DFT results

According to r2SCAN meta-GGA, Ba2Zn6Sn3 (P31m) has a DOS within ~0.4 eV of E_F of 0.243 states/eV per atom.
According to HSE06 hybrid DFT, the (112̄0) facet of GaAcF₆ (R3̄m, No. 166) (7.1 Å thin film) has a calculated smallest valence-to-conduction band gap at the same k-point of 8.445 eV.
At the AM05 level, Cs2Fe4SbP3 (Amm2) (remark: doubtful: it includes the strain energy of another functional's geometry) shows a ΔH_f of -0.38 eV/atom.
According to r2SCAN meta-GGA, the (110) facet of CuPd₂V (P4/mmm, No. 123) (9.6 Å thin film) has a DOS within ~0.2 eV of E_F of 0.780 states/eV per atom.
According to SevenNet-0 (machine-learned potential), the (100) facet of Ga₂Zn₂Y (I4/mmm, No. 139) (12.1 Å thin film) (remark: doubtful: the cells may differ in a second way, such as a distortion that only some of them made, so their differences needn't come from the stated change) has a surface energy γ of 0.81 J m⁻².
At the HISS level, the (110) facet of VK₂Br₆ (C2/m, No. 12) (11.7 Å thin film) shows a calculated E_gap of 2.49 eV.
According to r2SCAN meta-GGA, Li substituting for Ni in γ′-Ni3Al (Pm-3m) (1 in 24) has a DOS within ~0.4 eV of E_F of 0.641 states/eV per atom, an electron spin polarization in an energy window around E_F of -44.93 %, a M_tot per cell of 5.858 Bohr magnetons and a highest spin magnetic moment among all atomic sites of 0.375 Bohr magnetons.
At the GGA-PBEsol level, the point defect N_S (next to 1 Ge) in ZnSr₂Ge₂OS₆ (P4̄2₁m, No. 113) (site fraction 1/12) shows a M_tot per cell of 0.999 Bohr magnetons and a highest spin magnetic moment among all atomic sites of 0.460 Bohr magnetons.
At the OFR2 level, Nb₆CN₂ (P312, No. 149) shows a DOS within ~0.4 eV of E_F of 0.368 states/eV per atom.
At the DD-r²SCANH level, CoRb₅TeO₂ (P4/mmm, No. 123) (remark: doubtful) shows a calculated largest spacing between adjacent energy levels near the Fermi level of 2.526 eV.
At the r2SCAN meta-GGA level, a (110) slab of CdLi₂Sb (thickness ~7 Å, Tl replacing the outermost Cd atoms) (remark: doubtful: the k-mesh, or the interpolation on it, may be too coarse) shows a workfunction of 3.66 eV.
According to r²SCAN+rVV10, Ca substituting for Pt in 1T-PtS2 (P-3m1) (1 in 9) (remark: doubtful) has a ΔE_sub of -0.79 eV.
At the rev-vdW-DF2 level, Nb₂Ti₃ (I4/mmm, No. 139) shows a DOS within ~0.2 eV of E_F of 1.718 states/eV per atom.
According to r2SCAN meta-GGA, the neutral point defect Srᵢ in Hf₃SrN₄ (P6₃/mmc, No. 194) (48-atom supercell) has a DOS within ~0.4 eV of E_F of 0.214 states/eV per atom.
At the r2SCAN meta-GGA level, Li substituting for Hg in HgZn3S3Te (Cm) (1 in 4) shows a lattice parameter a of 15.04 Å, a cell parameter along the b axis of 3.873 Å, a lattice constant c of 6.965 Å, an average distance from the impurity site to the 4 nearest atoms of 2.489 Å and a lattice volume change on a per-atom basis of -2.512 %.
At the GGA-PBEsol level, VNbTi₄Si₄ (P4/m, No. 83) shows a ΔH_f of -0.79 eV/atom.